Crystal & Space group & Case & Method & ⁶⁹Ga nuclear quadrupole coupling eQV_zz/h [MHz] & N↑ − N↓ in the atom's Voronoi cell [electrons] \\
\hline
wurtzite GaN & - & scandium-on-gallium substitution complexed with a nitrogen self-interstitial, charge 0, spin 1/2, about C1 symmetry, nucleus: Ga with 4 N at 1.91 to 1.96 Å, 4.39 Å from the atom with the most spin & DD-PBE0 on HSE06 geometries & 7.46 & 0.002 \\
β-Ga2O3 & C2/m & Be on Ga's site next to Zr on Ga's site, charge +1, spin 1/2, on the Ga site with 4 O at a mean 1.84 Å and the Ga site with 6 O at a mean 2.00 Å, about C1 symmetry, nucleus: Ga with 4 O at 1.83 to 1.88 Å, 3.35 Å from the atom with the most spin & PBEsol on HSE06 geometries & 21.0 & 0.000 \\